Calculated properties

Crystal, Space group, Method, Absorption of a small sphere in water (400 to 700 nm) [μm²/μm³], Absorption of a small sphere in water (700 to 1350 nm) [μm²/μm³]
CoNi2Pt, Pmm2, DFT (r2SCAN), 12, 3.4
Cu3Au7, "C2/m, No. 12", DFT (r2SCAN), 30, 1.3
Y3NiRh2, "P4/mmm, No. 123", DFT (r2SCAN), 23, 6.7
YSc5Mg6, "Immm, No. 71", DFT (r2SCAN), 24, 6.7
LaYIr2Ga2, "P-3m1, No. 164", DFT (r2SCAN), 16, 6.4
Hf2NiGeSi, "C2/m, No. 12", DFT (r2SCAN), 13, 5.3
Pd4CuAu4, "I4/mmm, No. 139", DFT (r2SCAN), 21, 4.7
HfNi7, "Fm-3m, No. 225", DFT (r2SCAN), 14, 3.8
HfZrGa6, P4/mmm, DFT (r2SCAN), 14, 3.1
Hf2Ir2Au, "P4/mbm, No. 127", DFT (r2SCAN), 15, 5.6
Ac4IrBr5, "Immm, No. 71", r²SCAN+rVV10, 11, 12
Nb5Ge, "Cmmm, No. 65", DFT (r2SCAN), 12, 3.2
W2Cr3Fe, "R-3m, No. 166", DFT (r2SCAN), 8.8, 3.1
MoCrSi4, "P4/mmm, No. 123", DFT (r2SCAN), 3.6, 1.6
Ba2Pt4Bi3Sb, "P-4m2, No. 115", r²SCAN+rVV10, 21, 7.4
Mg8PtZn2, "C2/m, No. 12", DFT (r2SCAN), 10, 3.1